Calculated properties

formula & method & remark & electrons gained by the electrode per interface area (QTAIM/Bader) [per nm²] \\
\hline
TaN(001)/a-Al$_2$O$_3$/TaN(001) stack with 4.8 × 10¹⁴ cm⁻² of additional O & LAK & one small model of the interface & -5.55 \\